First-principles data

With r2SCAN, we obtain for interstitial Ar in luzonite Ga3AlAs4 in P-43m (an ordered alloy) a nearest-neighbour Ar–Al distance, charge state 0 of 2.54 Å.